DFT results

LAK on r²SCAN geometries run on α-Ga2O3 (R-3c) doped with W on 3.12% of the Ga sites (1.3×10²¹ cm⁻³), periodic neutral dopants, r2SCAN lattice of the undoped material, dopant site symmetry 3, SOC not included (remark: not checked against measurements) finished: share of the conduction band edge on W = 1.6 %, spin splitting of the conduction band edge (minority minus majority) = 0.035 eV